Q: What does DFT-r2SCAN give for the 24 Zn atoms in amorphous InGaZnO4 (defect-free, quenched sample 2) (remark: not checked against measurements; a learned potential made the glass)?
A: The mean initial-state ΔE_B(Zn 1s) for the 21 sites with Zn–O coordination number 4 (zero at the mean of all Zn sites) is 0.06 eV.